Calculated properties

When HfScZnGa (I-4m2, tetragonal) (in the HfTiZnGa lattice) is calculated with DFT (LDA), the theoretical band-gap energy is 0.0 eV.
When strontium zinc oxide (R-3m, rhombohedral) (at a pressure of 6 GPa) is calculated with DFT-PBEsol (remark: without LO-TO splitting), the top zone-centre optical mode is 799 cm-1.
When wurtzite-derived Mg2SbN3 (Cmc21) (-0.8% uniaxial strain along [001]) is calculated with DFT-PBEsol, the strain energy is 0.387 meV atom⁻¹ and the uniaxial normal stress (compression negative) is -1.064 GPa.
When Sc2Zr2Ag (I4/mmm, tetragonal) is calculated with DFT-r2SCAN, the formation energy is -0.1 eV atom⁻¹.
When Ta4SnC2P (P-6m2, hexagonal) is calculated with MACE-MPA-0 (machine-learned potential), the formation energy is -0.6 eV atom⁻¹.
We ran r2SCAN+rVV10 on Bi2In2STe5 (R3m, rhombohedral) (remark: doubtful: the gap is so narrow that the bands may be inverted) and found that its me* is 0.23 m0.
When barium hexafluorostannate (R-3m, rhombohedral) (uniaxial strain ε = -1% along [11-20]) is calculated with r2SCAN+SOC, the cell volume per atom is 15 Å³ per atom.
When MoSiN2 (P3m1, trigonal) (in the MoAlN2 lattice) is calculated with DFT-PBEsol, the theoretical band-gap energy is 0.0 eV.